Simulation summary

a-Zn16.5Al13.9B13O56.7 / r2SCAN with HSE06's shift (remark: a learned potential made the glass) / n (λ = 633 nm): 1.693
amorphous La oxynitride with 21% N / r2SCAN+rVV10 (remark: a learned potential made the glass) / mass per unit volume: 6.026 g/cm^3 / E: 67.0 GPa / average coordination number of the cations: 5.71 / bond length averaged over all bonds: 2.446 angstrom / ΔE_form: -3.09 eV per atom
amorphous arsenic-antimony-selenium-sulfur (17 at.% As, 23 at.% Sb, 21.6 at.% Se and 38.4 at.% S) / r2SCAN+D3 (remark: a learned potential made the glass) / energy of formation per atom: -0.142 eV per atom
a-La16.7Ta16.7O66.7 / r²SCAN (remark: a learned potential made the glass) / total dielectric constant (electronic + ionic): 20.7
a-Sn20.9Ga11.7Zn4O63.4 / r2SCAN with HSE06's shift (remark: a learned potential made the glass) / n (λ = 633 nm): 2.025
a-Ta16.8Te13.7O69.5 / r2SCAN with HSE06's shift (remark: a learned potential made the glass) / theoretical optical band gap Eg from the Tauc plot: 4.07 eV / n (λ = 633 nm): 2.099
amorphous In44Zn30Hf20Sn6 oxide / r2SCAN with HSE06's shift (remark: a learned potential made the glass) / n (λ = 633 nm): 2.078
a-Ta24.4Pb7.3O68.3 / r²SCAN (remark: a learned potential made the glass) / total dielectric constant (electronic + ionic): 19.7
a-Al34.7Zr7.6O38.7N19 / r2SCAN+rVV10 (remark: a learned potential made the glass) / mass per unit volume: 3.679 g/cm^3 / E: 181 GPa / average coordination number of the cations: 4.60 / bond length averaged over all bonds: 1.913 angstrom / ΔE_form: -2.62 eV per atom
a-In23.9Sn6.7Zn5.5Ge3.1O60.9 / r2SCAN with HSE06's shift (remark: a learned potential made the glass) / n (λ = 633 nm): 2.107
amorphous As45Se33Te17S5 / r²SCAN (remark: a learned potential made the glass) / total dielectric constant (electronic + ionic): 13.1
amorphous Al36Mg36Hf28 oxide / r2SCAN+rVV10 (remark: a learned potential made the glass) / mass per unit volume: 5.391 g/cm^3 / E: 147 GPa / average coordination number of the cations: 5.12 / bond length averaged over all bonds: 1.984 angstrom / ΔE_form: -3.31 eV per atom
a-Si25.8Ba16.5O36.9N20.8 / r2SCAN with HSE06's shift (remark: a learned potential made the glass) / theoretical optical band gap Eg from the Tauc plot: 4.36 eV / n (λ = 633 nm): 1.801
Co4Zr metallic glass / r²SCAN (remark: a learned potential made the glass) / mass per unit volume: 8.307 g/cm^3 / ⟨CN⟩: 12.5 / bond length averaged over all bonds: 2.655 angstrom / ΔE_form: -0.0304 eV per atom
a-Si21.6Ca11.2Y10.4O30.1N26.7 / r²SCAN (remark: a learned potential made the glass) / total dielectric constant (electronic + ionic): 11.9
amorphous Hf63Al37 oxide / r2SCAN with HSE06's shift (remark: a learned potential made the glass) / theoretical optical band gap Eg from the Tauc plot: 5.67 eV / n (λ = 633 nm): 1.968
a-Hf12.2Sc12.2Ta9.5O66.2 / r²SCAN (remark: a learned potential made the glass) / total dielectric constant (electronic + ionic): 20.7
a-Hf21.8Ta5.3Al3.3Si2.6O67 / r²SCAN (remark: a learned potential made the glass) / total dielectric constant (electronic + ionic): 15.9
a-Si12.8P8.9Zn8.2Al5.7O64.5 / r²SCAN (remark: a learned potential made the glass) / total dielectric constant (electronic + ionic): 5.63
a-Hf18.8Si5.5Al5.1Zr4.8O65.8 / r2SCAN+rVV10 (remark: a learned potential made the glass) / mass per unit volume: 7.045 g/cm^3 / E: 141 GPa / average coordination number of the cations: 5.78 / bond length averaged over all bonds: 2.025 angstrom / ΔE_form: -3.51 eV per atom
a-Al22.6Si15.3Ti2.4O40.6N19.1 / r²SCAN (remark: a learned potential made the glass) / energy of formation per atom: -2.385 eV per atom
a-Al26.3Si9.8Ca4.9O49N10 / r2SCAN with HSE06's shift (remark: a learned potential made the glass) / theoretical optical band gap Eg from the Tauc plot: 5.04 eV / n (λ = 633 nm): 1.718
a-Si23.3B5.5Zr5.5O65.8 / r2SCAN+rVV10 (remark: a learned potential made the glass) / mass per unit volume: 2.605 g/cm^3 / E: 59.2 GPa / average coordination number of the cations: 4.09 / bond length averaged over all bonds: 1.685 angstrom / ΔE_form: -2.99 eV per atom
a-Si21.2La11Ca4.4O63.4 / r²SCAN (remark: a learned potential made the glass) / total dielectric constant (electronic + ionic): 10.6
amorphous Sb26Ge18S56 / r²SCAN (remark: a learned potential made the glass) / total dielectric constant (electronic + ionic): 14.9
a-Al16.1La13.8Hf4.2Ti4.2O61.7 / r2SCAN+rVV10 (remark: a learned potential made the glass) / mass per unit volume: 5.229 g/cm^3 / E: 101 GPa / average coordination number of the cations: 5.60 / bond length averaged over all bonds: 2.163 angstrom / ΔE_form: -3.51 eV per atom
amorphous Sn55Ga25Zn20 oxide / r2SCAN with HSE06's shift (remark: a learned potential made the glass) / n (λ = 633 nm): 2.038
amorphous B43Si30H27 at 2.060 g/cm³ / r2SCAN+rVV10 (remark: a learned potential made the glass) / E: 107 GPa / ⟨CN⟩: 5.20 / bond length averaged over all bonds: 1.960 angstrom / ΔE_form: 0.124 eV per atom / p: 3.0 GPa
a-Al22.5P6.3B5.2Si3O63.1 / r2SCAN+rVV10 (remark: a learned potential made the glass) / mass per unit volume: 2.869 g/cm^3 / E: 119 GPa / average coordination number of the cations: 4.32 / bond length averaged over all bonds: 1.713 angstrom / ΔE_form: -2.94 eV per atom
a-Zn19.6In16.6Zr6.4O57.4 / r2SCAN+rVV10 (remark: a learned potential made the glass) / mass per unit volume: 6.111 g/cm^3 / E: 102 GPa / average coordination number of the cations: 5.06 / bond length averaged over all bonds: 2.087 angstrom / ΔE_form: -2.02 eV per atom
amorphous Si80P20 oxide / r²SCAN (remark: a learned potential made the glass) / total dielectric constant (electronic + ionic): 3.96
a-ITZO (Zn:In:Sn = 37:32:31) / r2SCAN+rVV10 (remark: a learned potential made the glass) / mass per unit volume: 6.470 g/cm^3 / E: 108 GPa / average coordination number of the cations: 5.28 / bond length averaged over all bonds: 2.080 angstrom / ΔE_form: -1.71 eV per atom